DFT results

Formula & Space group & Functional & Largest principal refractive index at 1310 nm \\
\hline
InS$_3$Si & P$\bar{3}$1m, #162 & r²SCAN with the gap of HSE06, with independent particles & 2.63 \\
AcAgSe$_2$ & P2$_1$/c, #14 & r²SCAN with the gap of HSE06, with independent particles & 2.81 \\